Simulation summary

Ca2C2At (010) (No. 15), 4.2 Å film by DFT (r2SCAN) (remark: doubtful) -> density of states within about 0.2 eV of the Fermi level 0.556 states/eV per atom
RuRh3 (I4/mmm), (100) surface, 9.4 Å film by vdW-DF3-opt2 (remark: doubtful) -> density of states within about 0.2 eV of the Fermi level 1.328 states/eV per atom